DFT results

crystal  space group  case  method  remark  result
scandium manganese gallium carbide Sc<sub>2</sub>Mn<sub>2</sub>Ga<sub>2</sub>C  C2/m  (100) surface plane, 8.7 Å film  HSE06  -  electronic DOS in a window of about ±0.2 eV centered on the Fermi energy 0.376 states/eV per atom; spin polarization near E<sub>F</sub> 12.15 %; maximum atom-resolved spin moment 3.879 μB
cobalt zinc germanide Co<sub>3</sub>Zn<sub>2</sub>Ge<sub>2</sub>  -  (0001)-oriented slab, about 13 Å thick (on the ordered crystal's own axes)  HSE06  -  electronic DOS in a window of about ±0.2 eV centered on the Fermi energy 0.346 states/eV per atom
barium silver nickel fluoride BaAgNiF<sub>6</sub>  C2  -  LDA  -  net spin moment 0.1 Bohr magnetons per atom
Y<sub>4</sub>BSe<sub>2</sub>S  Cmmm  -  HSE06  -  electronic DOS in a window of about ±0.4 eV centered on the Fermi energy 0.223 states/eV per atom; Hill-averaged shear modulus G<sub>H</sub> 56.06 GPa; Young's modulus E in the Hill approximation 137.1 GPa; alloy formation enthalpy from the Cmmm parent compounds Y<sub>4</sub>BSe<sub>3</sub> and Y<sub>4</sub>BS<sub>3</sub> 45.99 meV/atom; Hill-averaged Poisson ratio 0.223; polycrystalline longitudinal sound velocity 5.506 km s⁻¹
Rb4BeP2  R-3m  -  PBEsol  -  elastic Debye temperature θ<sub>D</sub> 169.9 K
Sn3Ge5C2  Imm2  -  PBEsol  -  lowest zone-center optical phonon frequency (negative if imaginary) 38.20 1/cm
calcium tungsten oxide CaWO<sub>4</sub>  I4<sub>1</sub>/amd  vanadium replacing W, 1 in 6  r2SCAN  -  substitution energy E<sub>sub</sub> 1.8 eV
BaSrCa<sub>4</sub>P<sub>2</sub>Sb<sub>2</sub>  I4mm  -  r2SCAN  doubtful: two programs disagree under PBEsol  hole eff. mass (directional harmonic avg.) 2.397 m0
BaCaCdPAs  Cmc2<sub>1</sub>  -  PET-MAD-S 1.6+D3(BJ) (machine-learned potential)  -  atomic volume 27 Å³ per atom
Ti-V-Mo compound TiV<sub>2</sub>Mo  F-43m  (110) surface plane, 4.3 Å film  HSE06  -  electronic DOS in a window of about ±0.2 eV centered on the Fermi energy 1.109 states/eV per atom
NiAu2In  I4/mmm  (100) surface, 4.0 Å film  LDA  -  electron work function 4.6 eV
Hf3Zr3GaBi2  P-62m  -  PBEsol  -  formation energy -0.5 eV per atom